Cd₂Pb₃S₃Te₂ (space group R3m), -1.5% axial strain in the [11̄00] direction by HSE06 hybrid DFT => volume 26.8 Å³/atom